DFT results

## Bi2 Te4 Zn1, isolated sheet, in-plane ε$_{xx}$ = ε$_{yy}$ = +3.6%
DFT-PBE results
mean electron mass: 0.08 m_e

## Pb6 S5 Se1 in P$\bar{6}$m2, no. 187
PW91 results
mean electron mass: 0.27 m_e